Within transition-state theory on RPBE//r²SCAN+rVV10, the reaction Si2H6(g) → Si2H5* + H* (dissociative adsorption) at the two atoms of one dimer (bare Si and bare Si) on adsorbate-free 2×1-reconstructed Si(001) surface in a 4-dimer simulation cell (cell cross-section 1.18 nm² parallel to the surface) (remark: r2SCAN+rVV10 missed its lab check on barriers) is found to have a common logarithm of the barrier-crossing frequency per free site, in s⁻¹, from the gas at 1 Torr and 400 °C of -1.5, a common logarithm of the barrier-crossing frequency per free site, in s⁻¹, from the gas at 1 Torr and 600 °C of -0.8, a common logarithm of the barrier-crossing frequency per free site, in s⁻¹, from the gas at 1 Torr and 800 °C of -0.4 and a common logarithm of the barrier-crossing frequency per free site, in s⁻¹, from the gas at 1 Torr and 1000 °C of 0.0.
Within transition-state theory on HSE06-D3(BJ)//r²SCAN+rVV10, the reaction C2H4(g) → C2H4* (addition to dangling bonds; one C atom bonds to each site) at the two atoms of one dimer (bare Ge and bare Ge) on clean Si(001)-(2×1) surface (cell cross-section 2.36 nm² parallel to the surface) (remark: r2SCAN+rVV10 missed its lab check on barriers) is found to have a common logarithm of the barrier-crossing frequency per free site, in s⁻¹, from the gas at 1 Torr and 400 °C of 4.6, a common logarithm of the barrier-crossing frequency per free site, in s⁻¹, from the gas at 1 Torr and 600 °C of 4.0, a common logarithm of the barrier-crossing frequency per free site, in s⁻¹, from the gas at 1 Torr and 800 °C of 3.6, a common logarithm of the barrier-crossing frequency per free site, in s⁻¹, from the gas at 1 Torr and 1000 °C of 3.4, a log10(k/s⁻¹) from the adsorbed state at 400 °C of 9.6 and a log10(k/s⁻¹) from the adsorbed state at 600 °C of 10.2.
Within transition-state theory on ωB97M-V//r²SCAN+rVV10 with a CCSD(T) cluster correction, the etch step (*O)2SiF2 + HF(g) → (*O)SiF3 + *OH (HF breaking the Si-O back bond, with a neighbouring group of the surface as the proton's relay; once the site has reacted with 1 HF) on a-SiO₂ with 4.1 OH/nm² (site with one Si atom initially bonded to two F (1.57, 1.57 Å) and two O (1.61, 1.61 Å), 1.45 nm² surface cell) (remark: r2SCAN+rVV10 missed its lab check on barriers; a higher saddle may lie on the way; one patch of a glass that a learned potential made; one site of one small amorphous model; the surface is metastable, as it has a lower form) is found to have a log10 of the gas-surface reaction rate per open site in s⁻¹ at 1 Torr and 250 °C, gas phase as the initial state of -10.8, a log10 of the gas-surface reaction rate per open site in s⁻¹ at 1 Torr and 600 °C, gas phase as the initial state of -5.8, a log10(k/s⁻¹) from the adsorbed state at 25 °C of -21.6, a log10(k/s⁻¹) from the adsorbed state at 250 °C of -7.5 and a log10(k/s⁻¹) from the adsorbed state at 600 °C of -0.1.
The reaction N-HfCl2(NH2)* + NH3 → N-HfCl(NH2)2* + HCl (co-reactant's ligand exchange; following N-H* + HfCl4 → N-HfCl3* + HCl and then N-HfCl3* + NH3 → N-HfCl2(NH2)* + HCl; the grafted Hf is bonded to one N and three NH2 of the surface) on β-Si₃N₄(0001) with 6.0 surface NH₂ and 6.0 surface NH species per square nanometre (cell cross-section 1.50 nm² parallel to the surface) was studied in transition-state theory on r²SCAN+rVV10 (remark: this method missed its lab check on barriers; the products lie above the transition state), where its common logarithm of the barrier-crossing frequency per free site, in s⁻¹, from the gas at 1 Torr and 100 °C equals -4.1, its common logarithm of the barrier-crossing frequency per free site, in s⁻¹, from the gas at 1 Torr and 200 °C equals -2.8, its common logarithm of the barrier-crossing frequency per free site, in s⁻¹, from the gas at 1 Torr and 300 °C equals -1.9, its common logarithm of the barrier-crossing frequency per free site, in s⁻¹, from the gas at 1 Torr and 400 °C equals -1.2, its common logarithm of the rate constant in s⁻¹ for going from an intermediate over the barrier at 100 °C equals -1.5 and its common logarithm of the rate constant in s⁻¹ for going from an intermediate over the barrier at 200 °C equals 1.5.
Within transition-state theory on RPBE//r²SCAN+rVV10, the reaction Ge-H* + HfCl4 → Ge-HfCl3* + HCl (ligand exchange on a hydrogen-ended surface) on Ge(100)-(2×1)-H with singly H-terminated dimer atoms (cell cross-section 1.28 nm² parallel to the surface) (remark: not checked against measurements; the products lie above the transition state) is found to have a common logarithm of the barrier-crossing frequency per free site, in s⁻¹, from the gas at 1 Torr and 100 °C of -24.7, a common logarithm of the barrier-crossing frequency per free site, in s⁻¹, from the gas at 1 Torr and 200 °C of -19.1, a common logarithm of the barrier-crossing frequency per free site, in s⁻¹, from the gas at 1 Torr and 300 °C of -15.5 and a common logarithm of the barrier-crossing frequency per free site, in s⁻¹, from the gas at 1 Torr and 400 °C of -12.9.